Simulation summary

2×1-reconstructed (100) face of silicon with each row consisting of identically oriented NH2–Si–Si–H dimers, band of the wag of NH2 bonded to Si (mixed with the Si-N stretch of NH2 bonded to Si; 4 modes per cell), A_cell = 1.2 nm²; GGA-PBEsol (remark: not checked against measurements; rough, from few k-points); infrared band strength per cell, summed over the two in-plane axes: 910 km/mol
a-SiO2 with 4.1 surface OH sites per nm², band of the bend of OH bonded to Si (the highest in wavenumber of 4 such; one mode per cell) at the reacting site before the step O-H* + HfCl4 → O-HfCl3* + HCl, A_cell = 1.5 nm²; GGA-PBEsol (remark: not checked against measurements; one small patch, and a learned potential made the glass); out-of-plane IR intensity per cell: 20 km/mol